DFT results

DFT (r2SCAN) predicts that MgTe in F-43m has a lattice constant a of 6.461 Å, a density ρ of 3.742 g/cm^3, an average nearest-neighbor distance of 2.798 Å, a d_min(Mg–first shell) of 2.798 Å and a d_max from Mg to its first coordination shell of 2.798 Å. When MgTe (F-43m) is measured, a = 6.42 Å (zincblende). When MgTe (hexagonal, P63mc) is measured, the density is 3.86 g/cm³.
optPBE-vdW predicts that AgIr7 in P4/mmm (-1.5% biaxial strain in the (110) plane) has a softest optical mode frequency at q = 0 (negative if unstable) of 48.58 cm⁻¹.